Si(001)-(2×1) with no spectator adsorbates around the reaction site, reaction B(C2H5)2* → BC2H5* + H* + C2H4(g) (β-hydride elimination; the group's β H atom goes to a surface Si atom that is two bonds from its site) at the two atoms of one dimer (Si-B(C2H5)2 and Si-H), 2.36 nm² slab cell
functional: r²SCAN+rVV10
ΔE_ZPE of the reaction, with the products at infinite separation: -0.23 eV

otherwise clean Si(001)-2×1, reaction SiH2* → SiH* + H* (decomposition of an adsorbed fragment; the group's H moves to a surface Si atom that is two bonds from its site) bridging the two atoms of one dimer (Si and Ge), 2.36 nm² cell
functional: r²SCAN+rVV10
remark: the path was followed in a higher electronic state
ZPE contribution to the reaction energy ΔE: -0.02 eV

a-SiO₂ (4.1 Si-CH₃/nm²), etch step (*O)3Si(CH3) + HCl(g) → (*O)2SiCl(CH3) + *OH (HCl breaking the Si-O back bond), at the Si atom initially coordinated to three O at 1.62, 1.64 and 1.67 Å and one C at 1.85 Å, breaking the 1.62 Å bond, 1.45 nm² supercell
functional: r²SCAN+rVV10
remark: may include the release of crowding strain; one patch of a glass that a learned potential made; one site of one small amorphous model
ZPE correction to ΔE_rxn (product relative to separated reactants): 0.10 eV